Calculated properties

## Sc4Sb3Se [Cmmm]
PBEsol with spin–orbit coupling results
Tc using a Morel–Anderson pseudopotential μ* of 0.10: 0.00 K
Tc using a Morel–Anderson pseudopotential μ* of 0.16: 0.00 K